Calculated properties

Formula & Space group & Functional & Result \\
\hline
Ti6N5 & C2/m & r2SCAN & bulk modulus 247 GPa \\
LiCrSi2O6 pyroxene & C2/c & r²SCAN+U+rVV10 & bulk modulus 137 GPa \\
bismuth copper indium selenide (BiCuInSe4) & R-3m & r²SCAN+rVV10 & volume 25.7 Å³ per atom \\
NiAs2S4 & C2/m & r²SCAN+rVV10 & formation energy -0.25 eV per atom \\
tantalum copper boride (Ta2CuB2) & Cmmm & r2SCAN & volume 11.3 Å³ per atom \\
D03 Fe3Ge & - & r2SCAN & formation energy -0.01 eV per atom \\
HfZrMoAu & P4/nmm & r2SCAN & formation energy -0.37 eV per atom \\
magnesium scandium telluride (MgSc2Te4) & Fd-3m & r²SCAN+rVV10 & calculated least direct gap 0.74 eV \\